Calculated properties

Task: estimate the DFT (PBEsol) result for TiTaNbC3 (No. 107).
Answer: computed energy band gap 0.00 eV

Task: estimate the MACE-MPA-0 (machine-learned potential) result for MgZnSiS4 (No. 74).
Answer: ΔE_f -0.71 eV per atom

Q: What does HSE06@PBE give for LaH2F (P6/mmm)?
A: The computed E_g (direct) is 3.305 eV.

Task: estimate the DFT (PBE) result for SnGeSi6O16 (No. 69).
Answer: density ρ 4.848 g/cc, mean NN distance 1.803 Å, unit-cell edge length a 5.581 Å, b-axis length 12.23 Å, c-axis lattice parameter 12.36 Å and Ge–neighbour distance averaged over the 6 closest atoms 1.869 Å

Task: estimate the DFT (r2SCAN) result for a (11-20)-oriented slab of VB2 (with a thickness of about 8 Å).
Answer: average DOS within approximately ±0.2 eV of the Fermi level 0.325 states/eV per atom

Q: What does DFT (PBE) give for ScInSi2O7 (No. 5)?
A: The V/N is 12.1 Å³ per atom.

Q: What does DFT (r2SCAN) give for a neutral vacant Ge site (Va_{Ge}) (site 1 of 6) in ordered Sn0.25Si0.25Ge0.5 (No. 6) (vs. pure elements, 24 atoms/cell)?
A: The defect formation energy is 1.47 eV.

Q: What does PET-OMat-S (machine-learned potential) give for the (010) surface of Cs2Rb (Fmmm) (18.9 Å film)?
A: The E_surf is 0.03 J/m2.